Calculated properties

- Fr3P2Cl9 (P-3m1): r2SCAN+rVV10 shifted to the HSE06 gap refractive index at 589 nm (across c) 2.19, refractive index at 589 nm (along c) 2.16
- Cs4I3Br (Cmmm): r2SCAN+rVV10 shifted to the HSE06 gap refractive index at 589 nm (along a) 1.72, refractive index at 589 nm (along b) 1.71, refractive index at 589 nm (along c) 1.71